DFT results

Calculations on In4NP3 in Pmm2 with GFN1-xTB (tight binding) yield a volume of 24.1 Å³/atom.
With WC, we obtain for AgAuZnSiS4 in I-4 a calculated minimum direct band gap of 0.758 eV.